Calculated properties

Neutral antisite nickel on the platinum sublattice (NiPt) in intermetallic Co2PtNi (I4/mmm) (36 atoms per supercell) was studied in PBEsol, where its density of states N(E) averaged over approximately E_F ± 0.4 eV equals 1.171 states/eV per atom, its spin polarization P close to the Fermi level equals -64.32 %, its net magnetic moment of the simulation cell (spin only) equals 41.66 Bohr magnetons and its max. atomic spin moment m_s equals 1.795 Bohr magnetons.

Within r²SCAN, a copper atom occupying a cobalt lattice site (CuCo) in intermetallic YTi2Co2 (I4/mmm) (1 out of 10) is found to have a density of states N(E) averaged over approximately E_F ± 0.4 eV of 0.753 states/eV per atom.

Within r²SCAN, intermetallic CoAg2Ni6Cu6 (Fmm2) is found to have a density of states N(E) averaged over approximately E_F ± 0.4 eV of 0.703 states/eV per atom, a spin polarization P close to the Fermi level of -57.43 %, a max. atomic spin moment m_s of 1.992 Bohr magnetons and an E_mix (ref. CoNi2Cu2 and AgNi2Cu2, both I4mm) of 30.14 meV/atom.

Within HSE03, intermetallic Sr2PdAg (P2_1/m) is found to have a density of states N(E) averaged over approximately E_F ± 0.4 eV of 0.432 states/eV per atom.

A neutral oxygen interstitial (O_i) in intermetallic MoPd2 (I4/mmm) (27 atoms per supercell) was studied in PBEsol, where its density of states N(E) averaged over approximately E_F ± 0.4 eV equals 0.761 states/eV per atom.

Within r2SCAN+rVV10, Ba2CaPt7Al2 (R-3m) is found to have a density of states N(E) averaged over approximately E_F ± 0.4 eV of 0.360 states/eV per atom.

Within optPBE-vdW, Heusler TiNi2Sn is found to have a density of states N(E) averaged over approximately E_F ± 0.4 eV of 0.696 states/eV per atom.

Within optB88-vdW, a neutral Al vacancy (site 1 of 3) in Ba2Al4Si3Ge (P-4m2) (30-atom cell) is found to have a density of states N(E) averaged over approximately E_F ± 0.4 eV of 0.287 states/eV per atom.

Mg3Si2 (P4/mbm) was studied in r²SCAN, where its density of states N(E) averaged over approximately E_F ± 0.4 eV equals 0.259 states/eV per atom.

Y8Sb3Te4S (R-3m) was studied in HSE06, where its density of states N(E) averaged over approximately E_F ± 0.4 eV equals 0.359 states/eV per atom.

Within r2SCAN+SOC, a neutral phosphorus vacancy (VP) (next to 1 P and 4 Re) in rhenium phosphide (Re3P4) (P-1) (35 atoms per supercell) is found to have a density of states N(E) averaged over approximately E_F ± 0.4 eV of 0.402 states/eV per atom.

Within r2SCAN+rVV10, Mn substituting for Cu (site 1 of 3) in CoCu5Sn6 (R-3) (1 in 20) is found to have a density of states N(E) averaged over approximately E_F ± 0.4 eV of 0.423 states/eV per atom and a max. atomic spin moment m_s of 3.511 Bohr magnetons.

Within r2SCAN+D3(BJ)-ATM, a neutral sulfur vacancy (VS) (site 5 of 10) in niobium molybdenum sulfide (Nb4MoS10) (R3m) (45 atoms per supercell) is found to have a density of states N(E) averaged over approximately E_F ± 0.4 eV of 0.524 states/eV per atom.

Neutral antisite germanium on the niobium sublattice (GeNb) (next to 2 Ge and 12 Nb) in niobium germanide (Nb8Ge) (Fmmm) (36 atoms per supercell) was studied in HSE06, where its density of states N(E) averaged over approximately E_F ± 0.4 eV equals 0.723 states/eV per atom.

Within r²SCAN, a neutral Zn-on-Zr antisite in ZrCoZnIn (F-43m) (32-atom cell) is found to have a density of states N(E) averaged over approximately E_F ± 0.4 eV of 0.518 states/eV per atom, a spin polarization P close to the Fermi level of -43.59 %, a net magnetic moment of the simulation cell (spin only) of 8.382 Bohr magnetons and a max. atomic spin moment m_s of 1.532 Bohr magnetons.

Within r²SCAN, Nb substituting for Pd in TiPdGe (P-62m) (5.56% Nb) is found to have a density of states N(E) averaged over approximately E_F ± 0.4 eV of 0.564 states/eV per atom.